RPBE gives Cu self-diffusion along the coincidence interface of Cu(111) with W(110) (matched at 10:8 surface cells, rotated by 5.3°, W strained by -0.3% and -2.3%) (remark: the same calculation in r2SCAN missed its lab check; an idealized interface) an energy barrier for copper-vacancy migration parallel to [1̄01] of 0.73 eV, an energy barrier for copper-vacancy migration parallel to [12̄1] of 0.61 eV, a Cu self-interstitial migration energy along [1̄01] of 0.43 eV and a Cu self-interstitial migration energy along [12̄1] of 0.49 eV. r2SCAN+rVV10 predicts that polar orthorhombic (Pca21) Hf0.5Zr0.5O2 with Sc on 6.25% of the cation sites and W on 3.12% of the cation sites (stress-free, one quasi-random Zr15Hf14Sc2WO64 cell, single domain, axis 1 the long one and 3 along the polarization as counted from fluorite) (remark: not checked against measurements) has a C11 of 369 GPa, a C22 of 392 GPa, a C33 of 382 GPa, a C23 of 126 GPa, a C13 of 106 GPa and a C12 of 142 GPa. B3LYP-D4/C-PCM predicts that the first intermediate in the aqueous oxidation of the Ge-Si bond of Ge(GeH3)(SiH3)(OH)-SiH3 (a cluster model of SiGe) by H2O2 (3 further explicit waters, etchant at 1 mol/L, multistep oxidation; at this point: with the bond whole) has a distance between the central Ge and the leaving Si of 2.962 Å. optB88-vdW//r2SCAN+rVV10 gives the reaction O-H* + Hf(MeCp)2Me(OMe) → O-Hf(MeCp)2Me* + MeOH (Hf(MeCp)2Me(OMe) = methoxo(methyl)bis(methylcyclopentadienyl)hafnium) at a full inhibitor layer of bis(dimethylamino)dimethylsilane (bound by SiMe2(NMe2)2 + H* → SiC4H12N* + C2H7N; 2.1 per nm²), less one molecule per cell, on a-SiO₂ (4.1 OH/nm²) (1.45 nm² cell) (remark: not checked against measurements; one patch of a glass that a learned potential made; the reference layer relaxed to a lower form; the slab has a lower form) an ETS relative to the separated reactants of -0.44 eV, a ΔE‡ (from the adsorbed state) of 0.81 eV, a transition-state energy difference between the inhibited and uninhibited surfaces (inhibited − uninhibited, each at its best site) of 0.73 eV, a reaction energy with the products still adsorbed, referenced to the separated reactants of -0.68 eV and a ΔE, separated reactants → separated products of -0.57 eV. LAK on r2SCAN geometries gives a Zn atom (bonded to 5 O at 2.00 to 2.29 Å) in amorphous In-Zn oxide (In:Zn = 1:5) (defect-free, quenched sample 2) (remark: such values missed their lab check; a learned potential made the glass) a QCC C_Q for Zn-67 of 14.9 MHz. DFT (PBEsol) gives an isolated [100] nanowire with a diameter of 0.73 nm, made of cubic Co [Fm3̄m, No. 225] (14 atoms per repeat) (remark: not checked against measurements) a per-atom excess energy E_exc vs. bulk (0 K) of 1.119 eV/atom and an excess energy per unit nominal surface area at 0 K of 3.16 J/m2. HISS predicts that a Rh interstitial in monoclinic HfO₂ [P2₁/c, No. 14] (net spin 0 μB at charge +1 and 1 μB at charge 0) (remark: one charge is never the lowest (negative U); a lower electronic state was found; such values missed their lab check) has a relaxation energy in charge state +1, from the equilibrium geometry of charge state 0 of 1.78 eV, a Huang–Rhys factor in charge state +1, starting from the geometry of charge state 0 of 65, a ħω_eff, charge state q = +1, along the +1/0 configuration coordinate of 24 meV, a relaxation energy in charge state 0, from the equilibrium geometry of charge state +1 of 1.54 eV, a Huang–Rhys factor in charge state 0, starting from the geometry of charge state +1 of 60 and a ħω_eff, charge state q = 0, along the +1/0 configuration coordinate of 22 meV. HSE06+rVV10 on r2SCAN+rVV10 geometries gives single W atom on freestanding pristine monolayer 1T-HfSe₂ (where it lands, in a periodic sheet of 48 atoms) a highest occupied molecular orbital (HOMO) energy with respect to the vacuum on the atom's side of the sheet of -5.74 eV and an ε_LUMO relative to E_vac on the atom's side of -4.42 eV. ωB97M-V/SMD//B3LYP-D4 gives the aqueous cleavage of the Si-O bond of Si(CH=CH2)(OH)2-OSiH3 (a cluster model of a low-k film or a silane's monolayer) by water (helped by H3PO4) (3 further explicit waters, etchant at 1 mol/L, associative path) (remark: this method missed its lab check; in ωB97M-V/SMD it lies below a neighboring minimum, so is no barrier from that side) a free energy of the hydrogen-transfer transition state TS2 with respect to the isolated reactants at 25 °C of 83.5 kJ/mol. r2SCAN with a full core hole gives the mean spectrum of 8 random O atoms in In-Ga-Zn oxide (amorphous, 10:1:1 metal atomic ratio) (defect-free, quenched sample 4, 1 eV broadening, energy scale calibrated to ZnO's measured peak) (remark: such values missed their lab check; a learned potential made the glass) an O K-edge XANES onset energy at σ = 0.25 Mb of 531.23 eV, an absorption-weighted mean photon energy ⟨E⟩ at the O K edge from 528 to 548 eV of 538.36 eV, an O K-edge XANES peak energy (peak 1 of 3) of 532.9 eV, an absorption peak position E_peak at the O K edge (peak 2 of 3) of 535.4 eV and an O K-edge XAS peak energy E_peak (3rd of 3) of 538.0 eV. optB88-vdW//rev-vdW-DF2 predicts that the reaction Mo(CH2CHCH2)Cp(CO)2* → Mo(CH2CHCH2)(CO)2* + (Cp)* on Mo(110) precovered with 1.7 CH2CHCH2 per nm² (1.75 nm² cell) (remark: the same calculation in rev-vdW-DF2 missed its lab check on clean surfaces' barriers; an adsorbed state may be short-lived; a lower path may have been missed; only an estimate, as no saddle converged; DFT didn't follow the whole path) has an ETS − EIS, with the adsorbed reactant as initial state of 2.81 eV. HSE06 hybrid DFT predicts that interstitial H near the interface of amorphous HfO2 on amorphous InGa3Zn2O8 (6.0 Å into the amorphous HfO2 from interface 2, bonded to 1 O at charge +1, bonded to 2 Hf at charge -1) (remark: one site in one model; a metastable level; this method missed its lab check; includes rebonding) has an energy of the vertical -1 → 0 charge transition level measured from the valence band edge of amorphous InGa₃Zn₂O₈ of 0.22 eV, an E(q = 0, geometry of q = -1) − E(q = 0, relaxed geometry) of 1.51 eV and a configuration coordinate displacement ΔQ for the 0/-1 transition of 13.3 amu^½ Å. DD-RSH-CAM gives Ti-site Rh in tetragonal BaTiO₃ (remark: the perfect host is probably unstable at 0 K) a zero-phonon line for hole capture in charge state -2 of 2.95 eV, a lattice relaxation energy for hole capture by the -2 charge state of 1.27 eV, a mean energy of the phonons coupled to hole capture by a centre of charge -2 of 72 meV, a lower bound on the electron–phonon coupling strength (Huang–Rhys S) for hole capture at defect charge -2 of 17.7, a classical barrier ΔEb for non-radiative hole capture in the -2 charge state of 0.56 eV and a photoluminescence peak energy for radiative recombination of a valence-band hole with the defect in charge state -2 of 1.68 eV. vdW-DF2 gives Sn(tBu)(NMe2)3 adsorbed on bare Cu(111) (coverage 0.67 per nm², reacted: split into SnC8H21N2 (on Cu) and C2H6N (on Cu), 1 Sn-N and 1 C-H bonds opened and 1 N-H bond formed) (remark: the same calculation in r2SCAN+rVV10 missed its lab check; other products may be lower) a reaction energy for chemisorption from the gas, with reaction at the surface (negative = exothermic) of -1.40 eV. DFT-LDA gives 5L-WS₂ in the AbA/CaC/AcA/CbC/BcB stacking configuration (sites lettered from the bottom, anions in capitals) (remark: not checked against measurements) a Δz between the facing atomic planes of layers 1 and 2 (bottom layer = 1) of 2.938 Å, a Δz between the facing atomic planes of layers 2 and 3 (bottom layer = 1) of 2.953 Å, a Δz between the facing atomic planes of layers 3 and 4 (bottom layer = 1) of 2.941 Å and a Δz between the facing atomic planes of layers 4 and 5 (bottom layer = 1) of 2.947 Å. HSE06+rVV10 on r2SCAN+rVV10 geometries predicts that single Zn atom on free-standing monolayer 1H-MoSe₂ with a V_MoSe6 vacancy complex (one Mo and its six Se neighbours missing) (where it lands, in a periodic sheet of 74 atoms) has a highest occupied molecular orbital (HOMO) energy with respect to the vacuum on the atom's side of the sheet of -5.68 eV and an ε_LUMO relative to E_vac on the atom's side of -5.28 eV. a collision-limit estimate on ωB97M-V//PBE0-D3(BJ) predicts that the gas-phase reaction Ir(EtCp)(cod) → Ir(cod) + EtCp (cod: 1,5-cyclooctadiene) (remark: not checked against measurements) has a log10(k∞,max/s⁻¹) at 200 °C of -31.7, a log10(k∞,max/s⁻¹) at 300 °C of -22.4 and a log10(k∞,max/s⁻¹) at 400 °C of -15.9. r2SCAN+rVV10 predicts that the reaction In (second layer) + Si (top layer) → In (top layer) + Si (second layer) (direct exchange between the top two layers; the two bonded atoms swap places directly, with no adatom or vacancy to help) on clean Si(001)-2×1 (2.36 nm² cell) (remark: not checked against measurements; the surface rearranged as it relaxed) has a ΔrE of -0.67 eV. ωB97M-V//ωB97X-D3(BJ) gives the gas-phase dissociative ionization e⁻ + InMe(AsH3) → InMe + AsH3⁺ + 2 e⁻ (remark: not checked against measurements) a thermodynamic energy threshold E_thr at 0 K of 9.82 eV. r2SCAN+rVV10//rev-vdW-DF2 predicts that CH₃NHCCH adsorbed on the Al/Co-terminated CoAl(110) surface (remark: the same calculation in rev-vdW-DF2 missed its lab check on binding energies; the slab's lower magnetic state isn't used) has a free energy of adsorption with harmonic vibrational contributions at 200 °C and 10 Pa of -2.33 eV, a free energy of adsorption with harmonic vibrational contributions at 300 °C and 10 Pa of -2.04 eV and a free energy of adsorption with harmonic vibrational contributions at 400 °C and 10 Pa of -1.77 eV. LAK on r2SCAN geometries gives an O atom (bonded to 1 In and 2 Ga; 3.25 Å from the defect) at an O vacancy holding one H (charge -1; as H on metal; the missing O was bonded to 1 In and 2 Ga; nearest metals In at 1.6 Å, Ga at 1.7 Å, Ga at 2.0 Å, Zn at 3.4 Å and In at 3.8 Å) in In-Ga-Zn oxide (amorphous, 1:2:1 metal atomic ratio) (remark: such values missed their lab check; a learned potential made the glass; metals trap two of the electrons, and in HSE06 such forms are almost never as stable as charge +1) a ¹⁷O quadrupole coupling constant (C_Q) of 4.37 MHz. ωB97M-V//ωB97X-D3(BJ) gives Cl-atom loss on electron ionization of gaseous SbH₂Cl (products: SbH₂⁺ + Cl + 2 e⁻) (remark: not checked against measurements) a thermodynamic energy threshold E_thr at 0 K of 11.83 eV. RPBE gives a single Ru adatom at a square-microfacet (A-type) step on Ru(0001) with Ta occupying every third site along its edge (remark: the same calculation in r2SCAN+rVV10 missed its lab check on barriers; the added element's arrangement is assumed) a diffusion barrier for hops on the terrace above the step of 0.651 eV, a migration barrier along the step bottom, by hopping of 1.065 eV, an Ea for step descent by hopping (initial state at the upper step edge) of 0.949 eV, an ES barrier for descent by hopping, E_saddle(step) − E_saddle(terrace) of 0.149 eV, a step-edge exchange barrier for downward transport, referenced to the adatom at the upper edge of 0.558 eV and an Ehrlich–Schwoebel barrier for exchange (step-descent saddle energy minus terrace saddle energy) of -0.241 eV. RPBE on rescaled r2SCAN geometries predicts that the bound H–vacancy pair, with the vacancy on the V site, in trigonal V₂N [P3̄1m, No. 162] (H next to 5 V and 2 N) (remark: not checked against measurements) has an Eb of interstitial H to the vacancy (no ZPE, Eb > 0 for attraction) of 0.17 eV and a H–vacancy binding energy (relative to interstitial H, positive for attraction, with r2SCAN ZPE correction) of 0.16 eV.